Computed values

According to r²SCAN, an O atom (of a hydroxyl; neighbours Zn at 1.96 Å (which has 4 O), Zn at 2.01 Å (4 O); H at 0.967 Å; 0.97 Å from the defect) at interstitial H (charge -1; as a hydroxyl; nearest metals Zn at 2.4 Å, Zn at 2.4 Å, Ga at 2.7 Å, In at 3.0 Å and Zn at 3.4 Å) in amorphous InGaZnO4 of low density (5.24 g/cm³) (remark: such values missed their lab check; a learned potential made the glass; metals trap two of the electrons, and in HSE06 such forms are almost never as stable as charge +1; includes a lasting rearrangement of the glass) has a NQCC C_Q for ¹⁷O of -6.60 MHz and a η (EFG) of 0.30.